{"formula": "AuMg3N", "sg": "Pm-3m", "case": "point defect Cl_N, site fraction 1/8", "xc": "TASK", "remark": "doubtful", "N(E) within ~0.4 eV of EF [states/eV per atom]": 0.283}
{"formula": "Si2Ta2Zr", "sg": "P4/mbm", "case": "point defect Hf_Zr, site fraction 1/6", "xc": "SCAN+rVV10", "N(E) within ~0.4 eV of EF [states/eV per atom]": 0.292}
{"formula": "W5Mo7", "sg": "P2/m", "xc": "HSE06", "N(E) within ~0.4 eV of EF [states/eV per atom]": 0.409}
{"formula": "AuGa3Mg3Pd2", "sg": "P-62m", "case": "point defect In_Mg, site fraction 1/9", "xc": "OFR2", "remark": "doubtful", "N(E) within ~0.4 eV of EF [states/eV per atom]": 0.293}